formula, space group, case, theory, remark, result
diamond cubic Si, Fd-3m, "interstitial As, net spin 0 μB at charge +3 and 1 μB at charge +2", DD-r²SCAN, the same atoms are lower as another defect; it has rearranged away from the named sites; one charge is never the lowest (negative U), E(2+/3+) - E_VBM 0.39 eV; E_CBM - E(2+/3+) 0.76 eV
Mn_W + H adatom pair in a suspended 2H-WS2 monolayer, -, -, HSE06 hybrid DFT, such values missed their lab check, E(2-/-) - E_VBM 2.77 eV; E_CBM - E(2-/-) -0.41 eV; (-1/-2) transition level referenced to vacuum -3.34 eV
a-InGaZnO (In:Ga:Zn = 3:2:1) with one O atom replaced by N, -, "first shell of the O site before the defect is introduced: Zn at 2.01 Å, In at 2.04 and 2.10 Å", r2SCAN meta-GGA, "a learned potential made the glass; not checked against measurements, and a related check on crystals missed; one site in one model", E(-/+) - E_VBM 0.54 eV
α-aluminium oxide, R-3c, K at an interstitial site, HSE06 hybrid DFT, a lower state may be missing; the carriers may be the host's own; the host's gap may be too narrow; this method missed its lab check, E(0/+) - E_VBM 7.35 eV; donor ionization energy (0/+) 0.76 eV
rhombohedral YOF, R-3m, interstitial As, HSE06 hybrid DFT, a lower state may be missing; the guest may have taken a host atom's site; the host's gap may be too narrow; this method missed its lab check, E(+/3+) - E_VBM 3.47 eV; E_CBM - E(+/3+) 3.15 eV; E(3-/-) - E_VBM 4.37 eV; E_CBM - E(3-/-) 2.26 eV
rhombohedral aluminum trifluoride, -, H at an interstitial site, r²SCAN with HSE06 band edges, the host's gap may be too narrow, E(0/+) - E_VBM 6.64 eV; donor ionization energy (0/+) 3.87 eV; acceptor ionization energy (-/0) 8.03 eV; E_CBM - E(-/0) 2.49 eV
zinc-blende gallium(III) phosphide, F-43m, "O–Zn complex (O_P–Zn_Ga), total spin moment of 0 μB in the 0 charge state and 1 μB in the -1 charge state", DD-r²SCAN, one charge is never the lowest (negative U), acceptor ionization energy (-/0) 1.97 eV; E_CBM - E(-/0) 0.38 eV
wurtzite zinc(II) oxide, -, "N–H complex (N_O–H_i), global-minimum configuration found for each charge state", HSE06 hybrid DFT, not checked against measurements, E(0/+) - E_VBM 0.34 eV; rate of change with pressure of E_T − E_V for the (+1/0) level -39 meV/GPa; pressure coefficient of E_C − ε(+1/0) 55 meV/GPa